Calculated properties

O_i point defect near the interface of a-HfO$_{2}$ on a-In$_{2}$O$_{3}$, d = 0.3 Å from interface 2 into a-HfO$_{2}$, first shell: 1 Hf / 2 O (charge +2), 3 Hf (charge -2) by HISS (remark: one site in one model; includes a wider rearrangement of the stack; its depth differs with its charge; the same calculation in HSE06 missed its lab check) -> transition level above valence band of amorphous In2O3 (0/-2) 2.23 eV